The (V$_\text{O}$ + Nb$_\text{Hf}$) complex in monoclinic hafnium(IV) oxide (charge -1, spin 1, on the O site with 4 Hf at a mean 2.20 Å, about C1 symmetry, nucleus: Hf with 6 O at 2.00 to 2.27 Å, 3.28 Å from the atom with the most spin) was studied in hybrid DFT (HSE06), where its atomic spin population (Voronoi partitioning) equals -0.008 electrons, its site-projected net spin of s character (PAW sphere) equals -0.001 electrons, its p-orbital spin population in the atom's PAW sphere equals -0.001 electrons and its d contribution to the site's PAW-sphere spin magnetisation equals -0.002 electrons. A Mo$_\text{i}$ center in 4H-carborundum (4H polytype, charge +2, spin 1, about Cs symmetry, nucleus: C with 4 Si at 1.86 to 2.07 Å and 1 Mo at 2.13 Å, 2.13 Å from the atom with the most spin) was studied in r2SCAN on HSE06 geometries (remark: the ground state is unsure), where its atomic spin population (Voronoi partitioning) equals 0.181 electrons. Within DD-PBE0 on HSE06 geometries, the (N$_\text{O}$ + C$_\text{O}$) complex in baddeleyite (zirconium(IV) oxide) (charge +2, spin 1/2, on the O site with 3 Zr at a mean 2.09 Å and the O site with 3 Zr at a mean 2.09 Å, about C1 symmetry, nucleus: Zr with 5 O at 2.06 to 2.18 Å, 1 N at 2.28 Å and 1 C at 2.29 Å, 2.29 Å from the atom with the most spin) is found to have an atomic spin population (Voronoi partitioning) of 0.177 electrons.